First-principles data

At the r²SCAN level, Rh7Bi4S4 in C2/m shows an elastic stiffness constant C$_{46}$ of -5.6 GPa. At the r²SCAN level, Zr3Rh2PdAl3 in P-62m shows an elastic stiffness constant C$_{11}$ of 233 GPa, an elastic stiffness constant C$_{12}$ of 99.9 GPa, an elastic stiffness constant C$_{13}$ of 138 GPa, an elastic stiffness constant C$_{33}$ of 181 GPa and an elastic stiffness constant C$_{44}$ of 84.5 GPa. According to r²SCAN+U+rVV10, CrSiF$_{6}$·4H$_{2}$O in P2$_{1}$/c has an elastic stiffness constant C$_{46}$ of -0.8 GPa. According to r²SCAN, La3NiSn7 in Amm2 has an elastic stiffness constant C$_{11}$ of 105 GPa, an elastic stiffness constant C$_{12}$ of 49.4 GPa, an elastic stiffness constant C$_{13}$ of 40.9 GPa, an elastic stiffness constant C$_{22}$ of 118 GPa, an elastic stiffness constant C$_{23}$ of 36.6 GPa and an elastic stiffness constant C$_{33}$ of 96.3 GPa.